DFT results

r2SCAN meta-GGA predicts that an O atom (neighbours Ga at 1.84 Å (which has 4 O), Ga at 1.93 Å (5 O), In at 2.11 Å (5 O); 2.54 Å from the defect) at an O vacancy holding one H (charge +1; as H on metal; the missing O was bonded to 1 In, 1 Ga and 1 Zn; nearest metals Zn at 1.9 Å, In at 2.2 Å, Zn at 2.7 Å, Ga at 2.9 Å and In at 3.2 Å) in InGaZnO4 (amorphous, low density, 5.24 g/cm³) (remark: such values missed their lab check; a learned potential made the glass) has a C_Q(¹⁷O) of 3.55 MHz and an asymmetry parameter η of the electric field gradient tensor of 0.22.
HSE06 on r2SCAN geometries predicts that an O atom (bonded to 2 In and 2 Zn; 3.14 Å from the defect) at an O vacancy (charge +2; the missing O was bonded to 3 In and 1 Zn; nearest metals In at 2.3 Å, In at 2.7 Å, Zn at 2.7 Å, In at 2.8 Å and In at 3.4 Å) in amorphous In-Ga-Zn-O (In:Ga:Zn = 5:1:3) (remark: such values missed their lab check; a learned potential made the glass; includes a lasting rearrangement of the glass) has a C_Q(¹⁷O) of 3.29 MHz.